r²SCAN on HSE06 geometries run on 4H-SiC, oxygen–silicon complex (O_i–Si_C), 4H polytype, charge +1, spin 1/2, on the quasi-cubic site of C, about C1 symmetry, nucleus: C with 4 Si at 1.89 to 1.91 Å, 2.88 Å from the atom with the most spin (remark: this charge is never the stable one; in a test radical the isotropic part was over 25% off the all-electron value) finished: ¹³C Fermi contact term a = 96.1 MHz, axial component b of the carbon-13 hyperfine tensor (A∥ = a + 2b) = 14.4 MHz
PBEsol on HSE06 geometries run on C [Fd-3m], Al on C's site next to interstitial C, charge 0, spin 1/2, about C1 symmetry, nucleus: C with 3 C at 1.33 to 1.44 Å, part of the defect and with the most spin finished: ¹³C Fermi contact term a = 54.1 MHz, axial component b of the carbon-13 hyperfine tensor (A∥ = a + 2b) = 73.8 MHz, Voronoi spin population of the atom = 0.607 electrons
DD-PBE0 on HSE06 geometries run on h-BN, vacancy–carbon complex (Va_B–C_B), at the measured lattice, charge -1, spin 1/2, about Cs symmetry, nucleus: C with 3 N at 1.27 to 1.42 Å, part of the defect, 3.0 Å from the atom with the most spin finished: ¹³C Fermi contact term a = -0.65 MHz, axial component b of the carbon-13 hyperfine tensor (A∥ = a + 2b) = 0.54 MHz, Voronoi spin population of the atom = -0.001 electrons
PBEsol on HSE06 geometries run on ferroelectric orthorhombic HfO2, lanthanum–carbon complex (La_Hf–C_O), charge 0, spin 1/2, on the O site with 4 Hf at a mean 2.18 Å, about C1 symmetry, nucleus: C with 1 O at 1.41 Å, 3 Hf at 2.14 to 2.57 Å and 1 La at 2.58 Å, part of the defect and with the most spin (remark: the electron may be partly the host's own) finished: ¹³C Fermi contact term a = 29.6 MHz, axial component b of the carbon-13 hyperfine tensor (A∥ = a + 2b) = 49.7 MHz, Voronoi spin population of the atom = 0.538 electrons
PBEsol on HSE06 geometries run on monoclinic Ga2O3, carbon replacing oxygen, charge -1, spin 1/2, on the O site with 3 Ga at a mean 1.87 Å, about Cs symmetry, nucleus: C with 3 Ga at 1.87 to 1.90 Å, part of the defect and with the most spin finished: ¹³C Fermi contact term a = 71.3 MHz, axial component b of the carbon-13 hyperfine tensor (A∥ = a + 2b) = 64.7 MHz, Voronoi spin population of the atom = 0.751 electrons
r²SCAN on HSE06 geometries run on aluminum nitride AlN, carbon–carbon complex (C_N–C_N), charge -1, spin 1/2, about Cs symmetry, nucleus: C with 4 Al at 1.91 to 1.97 Å, part of the defect and with the most spin (remark: in a test radical the isotropic part was over 25% off the all-electron value) finished: ¹³C Fermi contact term a = 58.3 MHz, axial component b of the carbon-13 hyperfine tensor (A∥ = a + 2b) = 36.8 MHz